DFT results

With ωB97M-V/SMD//B3LYP-D4 with no outer waters, we obtain for the aqueous conversion of [Fe(C2H3N3)2(H2O)4]²⁺ (octahedral, quintet, ligand bound by 2 ring N, protonated at ring N ×2) to [Fe(C2H3N3)2(H2O)3]²⁺ (trigonal bipyramidal, quintet, ligand bound by 2 ring N, protonated at ring N ×2) (balanced by liquid water; ligand, in any protonation state: 1,2,4-triazole) (remark: not checked against measurements) a ΔG⦵ at 25 °C of 4.6 kJ/mol.